[PBEsol ΔSCF on r²SCAN+rVV10 geometries] clean (100) surface of TiN, C atom (in C4H10AlO; bonded to H, O and 2 C) of the adsorbed product of the step AlMe2(OiPr) → AlMe(OiPr)* + Me*, adsorbed at an areal density of 0.86/nm² (remark: not checked against measurements; the program warned about the relaxation's electronic state; the product may have lower forms; the hole is probably overscreened in this small cell): core-level C 1s binding-energy shift (relative to C bonded to H, O and 2 C in gaseous AlMe2(OiPr), after adding the adsorbate-free surface's work function) = -1.60 eV
[TASK] a Si dangling bond (backed by one Ge, one O and one Si) with Sb in place of the Si near the interface of HfO2/SiO2 on Si0.5Ge0.5(001) strained to Si, 0.6 Å into the Si0.5Ge0.5 from interface 1, the upper (001) face of Si0.5Ge0.5 against SiO2 (remark: one site in one model; a metastable level in HSE06; the same calculation in HSE06 missed its lab check): transition level above valence band of Si0.5Ge0.5 (0/-1) = 0.71 eV
[HSE06] aluminium nitride, cadmium-for-aluminum substitution, charge state 0, total spin 1/2, approximate point group C3v: net spin on all the Al atoms = 0.00 electrons, net spin on all the Cd atoms = 0.05 electrons, net spin on all the N atoms = 0.95 electrons
[r²SCAN ΔSCF on r²SCAN+rVV10 geometries] hydroxylated α-Al2O3(0001) surface with 15.3 bridging OH groups per nm², C atom (in C4H10AlO3; bonded to 2 H, O and C) of the adsorbed product of the step O-AlEt2* + O3 → O-AlEt(CH2CH2-OOOH)* (earlier: AlEt3 monomer binds at O-H and loses Et as C2H6), adsorbed at an areal density of 0.73/nm² (remark: not checked against measurements; the product may have lower forms): core-level C 1s binding-energy shift (relative to C bonded to 3 H and C in gaseous AlEt3) = 0.04 eV, initial-state part of the C 1s shift (relative to C bonded to 3 H and C in gaseous AlEt3) = 1.08 eV, final-state (screening) part of the C 1s shift (relative to C bonded to 3 H and C in gaseous AlEt3) = -1.04 eV
[r2SCAN] a-InGaO (In:Ga = 2:1), In atom (with a share of the trapped electrons; neighbours O at 2.09, 2.11 and 2.25 Å; nearest metal In at 2.89 Å; 1.64 Å from the defect) at an O vacancy (charge 0; the missing O was bonded to 3 In; nearest metals In at 1.6 Å, In at 1.9 Å, In at 2.3 Å, In at 3.3 Å and In at 3.5 Å) (remark: such values missed their lab check, which had only other elements; a learned potential made the glass; the sign means little, as η is near 1): quadrupole coupling C_Q of ¹¹⁵In = -176 MHz, field-gradient asymmetry η = 0.93
[PBE0-D3(BJ) on r²SCAN+rVV10 geometries] amorphous-phase TiSi2O6, one CH4 molecule, lowest-energy solute site in one amorphous cell, centred 3.04 Å from the nearest atom of the solute-free host, minimum solute–host separation r(H–O) = 2.56 Å (remark: not checked against measurements; a learned potential made the glass): solution energy (from the free gas, negative if bound) = -0.33 eV
[r²SCAN-D4/SMD//B3LYP-D4] Si–Si bond cleavage by water in the Si cluster model Si(SiH3)F2-SiH3 in the aqueous phase, 1 extra explicit H2O, pure water, direct path, no adduct (remark: this method missed its lab check): Gibbs energy of the reactant complex relative to the separated reactants (25 °C) = 18.1 kJ/mol, Gibbs energy of the transition state relative to the separated reactants (Si-O forms, Si-Si breaks and H transfer, 25 °C) = 101.9 kJ/mol, Gibbs energy of the product complex relative to the separated reactants (25 °C) = -101.3 kJ/mol
[DD-RSH-CAM] Dy2O3 in Ia-3, interstitial Au (remark: a lower state may be missing; the carriers may be the host's own; a further charge may be stable; a charge may not be stable; this method missed its lab check): highest stable charge = 5 e